Simulation summary

According to PET-OMat-S (machine-learned potential), cubic CaTlF$_{3}$ (lattice parameters set to CsCaF$_{3}$ values) has a lowest optical phonon frequency at Γ (imaginary shown as negative) of -44.63 cm^-1.

At the GGA-PBE level, TaSn$_{2}$ScO$_{6}$ (space group Pmm2) shows a lowest optical phonon frequency at Γ (imaginary shown as negative) of -130.8 cm^-1, an ε$_{∞}$ (isotropic average) of 6.120 and a zero-frequency electronic refractive index (directional average) of 2.474.

According to PET-OMat-S (machine-learned potential), LuCrAsS (space group P4/nmm) (remark: doubtful: it relaxed to a cell whose proportions differ from the given one's by over 8%) has a lowest optical phonon frequency at Γ (imaginary shown as negative) of 37.53 cm^-1.

At the GGA-PBEsol level, AlGaAs$_{2}$ (space group P3m1) ((0001) in-plane biaxial strain of +2%) shows a lowest optical phonon frequency at Γ (imaginary shown as negative) of 60.57 cm^-1.